Simulation summary

Q: What does rev-vdW-DF2 give for the band of the antisymmetric deformation of GeH3 bonded to Ge (4 modes per cell) at the reacting site after the step Ge2H6(g) → GeH3* + GeH3* (at neighbouring atoms of two dimers in one row (bare Ge and bare Ge)) on otherwise H-terminated Si(001)-2×1 (slab model with a cell area of 2.4 nm²) (remark: not checked against measurements; the product may have lower forms)?
A: The infrared band strength per cell for out-of-plane polarisation is 4.5 km/mol.

Q: What does rev-vdW-DF2 give for the band of the antisymmetric Si-N stretch of NH bonded to two Si (mixed with the bend of SiH bonded to three N; bend of NH bonded to two Si; 9 modes per cell) on β-Si3N4(0001) with 6.0 Si-H and 6.0 NH per nm² (slab model with a cell area of 1.5 nm²) (remark: not checked against measurements)?
A: The infrared band strength per cell for out-of-plane polarisation is 13 km/mol.

Q: What does DFT-PBEsol give for the band of the Al-O stretch of OH bonded to two Al (mixed with the motion of the slab's own bonds; one mode per cell) at the reacting site after the step O-HfCl3* + H2O → O-HfCl2(OH)* + HCl (earlier: HfCl4 binds at O-H and loses Cl as HCl) on hydroxylated α-Al2O3(0001), with 15.3 bridging OH per nm² (1.4 nm² cell) (remark: not checked against measurements; the product may have lower forms; less sure, as it couples to atoms that were held)?
A: The infrared band strength per cell for out-of-plane polarisation is 0.9 km/mol.

Q: What does rev-vdW-DF2 give for the band of the bend of GeH bonded to three Ge (mixed with the wag of AsH2 bonded to Ge; 5 modes per cell) at the reacting site after the step AsH3(g) → AsH2* + H* (at two bonded surface atoms (bare Ge and bare Ge)) on Ge(110) surface with all other sites capped by H (slab model with a cell area of 1.4 nm²) (remark: not checked against measurements; the product may have lower forms)?
A: The infrared band strength per cell for out-of-plane polarisation is 7.3 km/mol.

Task: estimate the rev-vdW-DF2 result for the band of the wag of CH2 bonded to two C (one mode per cell) at the reacting site after the step O-H* + Si(nPr)(OMe)3 → O-Si(nPr)(OMe)2* + MeOH on amorphous SiO₂ with 4.1 OH/nm² (slab model with a cell area of 1.5 nm²) (remark: not checked against measurements; one small patch, and a learned potential made the glass; the product may have lower forms).
Answer: infrared band strength per cell for out-of-plane polarisation 3.0 km/mol

Task: estimate the DFT-PBEsol result for the band of the skeletal bend at B bonded to two F and Ru (the higher in wavenumber of 2 such; one mode per cell) at the reacting site before the step F* + BF2* → BF3 (earlier: BF3 dissociates at its bond to F) on pristine Ru(0001) (slab model with a cell area of 1.0 nm²) (remark: not checked against measurements).
Answer: infrared band strength per cell for out-of-plane polarisation 10 km/mol

Q: What does r²SCAN+rVV10 give for the band of the O-H stretch of OH bonded to two Zr (the higher in wavenumber of 2 such; one mode per cell) at the reacting site after the step O-H* + HfCl4 → O-HfCl3* + HCl on hydroxylated monoclinic ZrO₂(1̄11) slab carrying 4.5 bridging OH groups per square nanometer (slab model with a cell area of 1.3 nm²) (remark: not checked against measurements; the product may have lower forms)?
A: The infrared band strength per cell for out-of-plane polarisation is 13 km/mol.

Task: estimate the DFT-PBEsol result for the band of the C-O stretch of CO bonded to Mo (the lower in wavenumber of 2 such; 2 modes per cell) at the reacting site after the step Mo(CO)6 → Mo(CO)5* + CO on hydroxylated (1̄11) face of monoclinic-phase HfO₂ with singly coordinated OH at 2.3 nm⁻² and bridging OH at 2.3 nm⁻² (slab model with a cell area of 1.3 nm²) (remark: not checked against measurements; the product may have lower forms; rough, from few k-points).
Answer: I_IR per cell (in-plane, x + y) 1100 km/mol

Task: estimate the r²SCAN+rVV10 result for the band of the rock of CH3 bonded to Si (the highest in wavenumber of 3 such; 3 modes per cell) at the reacting site after the step O-H* + SiMe3(NMe2) → O-SiMe3* + HNMe2 on hydroxylated bixbyite In₂O₃(111) slab carrying 3.4 bridge-bonded OH per nm² (slab model with a cell area of 1.8 nm²) (remark: not checked against measurements; noisy force constants; the product may have lower forms).
Answer: infrared band strength per cell for out-of-plane polarisation 13 km/mol

Q: What does r²SCAN+rVV10 give for the band of the Si-O stretch of OH bonded to Si (mixed with the motion of the slab's own bonds; 2 modes per cell) at the reacting site before the step O-H* + SiMe3(NMe2) → O-SiMe3* + HNMe2 on 4H-SiC(0001), with one OH on each top Si atom (1.0 nm² cell) (remark: not checked against measurements; an idealized termination)?
A: The infrared band strength per cell for out-of-plane polarisation is 71 km/mol.

Task: estimate the r²SCAN+rVV10 result for the band of the Ga-N stretch of NH2 bonded to Ga (mixed with the torsion of NH2 bonded to Ga; motion of the slab's own bonds; 10 modes per cell) on NH₂/NH₃-terminated GaN(0001) (3:1 ratio, all surface Ga atoms capped) (slab model with a cell area of 1.0 nm²) (remark: not checked against measurements; the slab has an unscreened polarization field).
Answer: infrared band strength per cell for out-of-plane polarisation 100 km/mol

Q: What does rev-vdW-DF2 give for the band of the Si-Si stretch of SiH3 bonded to Si (mixed with the motion of the slab's own bonds; 2 modes per cell) at the reacting site after the step Si2H6(g) → SiH3* + SiH3* (at the two atoms of one dimer (bare Si and bare Si)) on H/Si₀.₅Ge₀.₅(001)-(2×1) (covered except at the reacting site) (slab model with a cell area of 2.5 nm²) (remark: not checked against measurements; the product may have lower forms)?
A: The infrared band strength per cell for out-of-plane polarisation is 0.0 km/mol.

Q: What does rev-vdW-DF2 give for the band of the up-and-down vibration of H bonded to three Cu (one mode per cell) at the reacting site after the step aniline → NHPh* + H* (aniline dissociates at a bond to H) on pristine Cu(111) (slab model with a cell area of 0.9 nm²) (remark: not checked against measurements; the product may have lower forms)?
A: The infrared band strength per cell for out-of-plane polarisation is 1.2 km/mol.

Task: estimate the r²SCAN+rVV10 result for the band of the rock of GeH3 bonded to Si (mixed with the motion of the slab's own bonds; 4 modes per cell) at the reacting site after the step Ge2H6(g) → GeH3* + GeH3* (at the two atoms of one dimer (bare Si and bare Si)) on H/Si₀.₂₅Ge₀.₇₅(001)-(2×1) (covered except at the reacting site) (slab model with a cell area of 2.5 nm²) (remark: not checked against measurements; this method's intensities are noisy on Si and Ge, and weak ones by twofold or more; the product may have lower forms).
Answer: infrared band strength per cell for out-of-plane polarisation 0.7 km/mol